First-principles data

According to PBEsol+U, a (0001)-oriented surface of ilmenite CoTiO3 (4.7 Å thick film) has a largest local magnetic moment (spin contribution) of 2.548 μ_B.